DFT results

r2SCAN+rVV10 run on amorphous Si3N4 with 4.3 NH2 and 4.3 NH per nm², Si atom (in F3Si; bonded to 3 F, and to N of the surface) of reacted SiF4 (split into F3Si (on N) and F (on Si)), coverage 0.86 per nm² (remark: one small patch, and a learned potential made the glass; the surface is metastable, as it has a lower form; other products may be lower) finished: shortest Si-F bond distance = 1.58 Å, longest Si–F bond length = 1.59 Å, Si(adsorbate)-N(surface) bond distance = 1.67 Å, vertical distance above the highest heavy atom of the adsorbate-free surface = 1.1 Å